amorphous SiO₂ surface model (OH coverage = 4.1 nm⁻²), band of the symmetric C-H stretch of CH3 bonded to N (2 modes per cell) at the reacting site before the step O-H* + O-SiMe2(NMe2)* → (O)2SiMe2* + HNMe2 (earlier: SiMe2(NMe2)2 binds at O-H and loses NMe2 as HNMe2), 1.5 nm² cell | r2SCAN+rVV10 (remark: one small patch, and a learned potential made the glass) | mean length of the bonds involved in the stretch 1.098 Å | axial component of the bond's Cartesian interatomic force constant 28.3 eV/Å²
amorphous InGaZnO₄, O atom (bonded to 1 In, 1 Ga and 1 Zn; 2.74 Å from the defect) at interstitial H (charge -1; as H on metal; nearest metals Zn at 1.6 Å, Zn at 1.7 Å, Zn at 3.0 Å, Ga at 3.1 Å and Zn at 3.2 Å) | DFT (r2SCAN) (remark: not checked against measurements; a learned potential made the glass; usually not the lowest form at this charge; without the cell's charged background, about 0.2 eV higher per unit of positive charge; with the core hole its sign may differ) | O 1s BE shift (initial state only) vs. mean O BE of the defect-free film -0.55 eV | ΔE_B(O 1s, initial state) with respect to the same site in the defect-free cell -0.36 eV